DFT results

At the LAK level, an O vacancy in a stack of amorphous SiO2 between Mo(110) electrodes with 1.8 more O per nm² (5.6 Å from the electrode's outer plane at interface 1, in the amorphous SiO2, at a site bonded to 2 Si, 8.9×10¹³ per cm²) (remark: one site in one model; includes a wider rearrangement of the stack; not checked against measurements) shows a formation energy at the electrode's Fermi level (against O2 molecules) of 5.60 eV, a scavenging energy to move this site's O into the electrode (negative if favourable) (between the electrode's inner atoms) of 4.58 eV and an energy to move this site's O to the nearer interface (negative if favourable) of 1.54 eV. According to r2SCAN+rVV10//rev-vdW-DF2, the reaction between adsorbed RhF₆ and one hydrogen adatom giving surface-bound RhF₅ and HF on the Si-terminated (011) face of MnP-structured RhSi (axes chosen so that b < a < c) (remark: the same calculation in rev-vdW-DF2 missed its lab check; only an estimate, as no saddle converged; further bonds break past the saddle) has an activation barrier from the separately adsorbed reactants of 1.10 eV.